Calculated properties

PBEsol predicts that Al_Si (4-fold site) in PuPt₂Si₂ (Cmme) (substituted fraction x = 1/12) (remark: not the ground state) has a density of states within about 0.4 eV of the Fermi level of 1.768 states/eV per atom, a spin polarisation near the Fermi level of 70.60 % and a net spin moment of the cell of 31.95 μB.
HSEsol gives a neutral Ga-on-Zr antisite (15-fold site) in Zr3GaO (Cmcm) (30-atom cell) a density of states within about 0.4 eV of the Fermi level of 0.437 states/eV per atom.
PBEsol+DMFT predicts that a thin (110)-oriented layer of MgMnAu₂ (around 9 angstroms thick, outermost magnesium swapped out for zinc) has a largest lasting moment of a d shell in the paramagnet of 3.877 μB and a largest instantaneous moment of a d shell of 3.938 μB.
vdW-DF-C09 gives the (001) surface of Ba2GaSe (Cmcm) (9.0 Å film) (remark: doubtful: it includes the strain energy of another functional's geometry) a surface energy of 0.8 J/m2.